Computed values

r2SCAN+rVV10 gives Ge₂Te in P3̄m1 a ρ of 5.74 g/cc, a decomposition energy (negative if stable) of 90 meV atom⁻¹, a cohesive energy of 3.50 eV/atom and a density of states at the Fermi level of 0.10 per eV per atom.